Simulation summary

crystal & symmetry & system & theory & remark & result \\
\hline
trigonal Ta-Mo compound Ta5Mo & P-3m1 & - & r2SCAN & - & lattice constant a 4.632 Å; lattice constant c 5.678 Å; density 15.75 g/cm³; mean distance to the nearest neighbour 2.815 Å; shortest distance between two atoms 2.814 Å \\
orthorhombic Sr-Ca compound Sr5Ca & Pmmn & Ti_Ca, 1 of 4 replaced & HSE06 & - & largest spin moment on one atom 1.917 μB \\
Nb3Ru & - & (010) film, about 9 Å thick ({110} on the underlying cubic axes), with Ta for the outermost Nb & r2SCAN & - & work function 4.64 eV \\
rhombohedral Al3B2P3As2 & R3m & - & HSE06 & - & theoretical widest gap near the Fermi level 1.183 eV; theoretical gap between filled and empty levels 1.183 eV \\
hexagonal Ta-Ru-Al compound Ta2RuAl3(10-10) surface & P63/mmc & thickness t = 8.8 Å & HSE06 & - & density of states within about 0.2 eV of the Fermi level 0.463 states/eV per atom \\
monoclinic Ba2CaMoO6 (barium calcium molybdenum oxide) & C2/m & - & r2SCAN50 & - & theoretical widest gap near the Fermi level 6.686 eV; theoretical gap between filled and empty levels 6.686 eV \\
monoclinic CdPbHg6Se8 (cadmium lead mercury selenide) & Pm & - & SevenNet-0+D3(BJ) (machine-learned potential) & - & formation energy -0.24 eV/atom \\
monoclinic Ir-Co-Cu-Al compound IrCo2Cu2Al5(0 1 0) surface & C2/m & thickness t = 4.0 Å & r2SCAN & - & surface energy 1.80 J/m2 \\
Fe6Co & R-3m & - & PET-OMat-S (machine-learned potential) & without LO-TO splitting & highest zone-center phonon frequency 287 cm-1 \\
monoclinic CsNaCuP (cesium sodium copper phosphide) & P21/m & - & r2SCANh & - & theoretical widest gap near the Fermi level 1.302 eV; theoretical gap between filled and empty levels 1.302 eV \\
orthorhombic BeSiP2 & Pmn21 & - & HSE06 & - & hole mass (harmonic mean over directions) 0.447 m_e \\
tetragonal LaMn2Al2C (lanthanum manganese aluminum carbide) & P4/mmm & V_Al^{×}, vs. pure elements, 24 atoms/cell & r2SCAN+rVV10 & - & formation energy 1.48 eV \\
CaMgAu4In2 & R-3m & - & PBEsol & - & volume 19.6 Å³/atom \\
monoclinic K2Se5 (potassium selenide) & C2/m & - & r2SCAN & - & formation energy -0.69 eV/atom \\
Ba2MgPtO6 & Fm-3m & neutral Ba vacancy, 30-atom cell & r2SCAN & - & mean outward shift of the defect site's first shell of neighbours 0.039 Å; largest shift of a host atom 0.094 Å \\
monoclinic ordered MgGa1.5Al0.5O4 & C2/m & Li_i^{×}, vs. pure elements, 28 atoms/cell & HSE06 & doubtful: it includes the strain energy of another functional's geometry & formation energy 3.03 eV \\
monoclinic Ga4In2SeS5 & Cm & - & r2SCAN+D3(BJ) & - & formation energy -0.74 eV/atom \\
Sb4SiSe4S4 & Imm2 & - & PBEsol & - & theoretical band gap 0.59 eV \\
cubic Mo-Ir compound Mo3Ir & Pm-3n & Cd_Mo, 1 of 24 replaced & optB88-vdW & - & density of states within about 0.4 eV of the Fermi level 0.994 states/eV per atom \\
hexagonal AuHf4GeN2 & P-6m2 & V_Au^{×}, vs. pure elements, 32 atoms/cell & PBEsol & - & formation energy 2.47 eV \\
monoclinic Rh-Co-Cu-Al compound RhCoCuAl3 & C2 & Au_Rh, 1 of 4 replaced & r2SCAN & - & density of states within about 0.4 eV of the Fermi level 0.411 states/eV per atom \\
trigonal ordered BaAl0.75In0.25SnH & P3m1 & - & PBEsol & - & formation energy -0.54 eV/atom \\
La2ZrTiSi2 & P-4m2 & - & r2SCAN & - & volume 23.9 Å³/atom \\
pseudobrookite-type Ti2FeO5(0 0 1) surface & - & thickness t = 15.0 Å & HSE06 & - & largest spin moment on one atom 3.554 μB \\
tetragonal NbNaKOF5(1 0 0) surface & P4/nmm & thickness t = 11.9 Å & HSE06 & - & theoretical smallest direct gap 6.049 eV \\
rhombohedral ordered Hg0.6Zn0.4Te(11-20) surface & R3m & thickness t = 9.0 Å & PBEsol & - & electron affinity 4.05 eV \\
cubic Au-Cu compound AuCu(1 1 0) surface & Pm-3m & thickness t = 8.6 Å & rev-vdW-DF2 & doubtful & density of states within about 0.2 eV of the Fermi level 0.292 states/eV per atom \\
cubic V-Ir-Ga compound V6IrGa & Pm-3 & neutral antisite vanadium on the iridium sublattice, 32-site supercell & PBEsol & - & density of states within about 0.4 eV of the Fermi level 0.942 states/eV per atom \\
tetragonal Zr-Ni-Al compound ZrNi6Al & P4/mmm & V_Zr^{×}, 32-site supercell & MS-PBEl & - & density of states within about 0.4 eV of the Fermi level 0.600 states/eV per atom; spin polarisation near the Fermi level -47.69 %; net spin moment of the cell 5.732 μB; largest spin moment on one atom 0.365 μB \\
α-cristobalite GeO2 & P41212 & (100) surface, 10.0 Å film & PBEsol+D3(BJ) & - & electron affinity 4.74 eV \\
La2Pt8NiPd & P-6m2 & - & PBEsol & - & bulk modulus 196 GPa \\
tetragonal Ni4Te3SO4 & I4mm & - & r2SCAN & - & density of states within about 0.4 eV of the Fermi level 0.506 states/eV per atom; spin polarisation near the Fermi level -7.92 %; largest spin moment on one atom 1.359 μB \\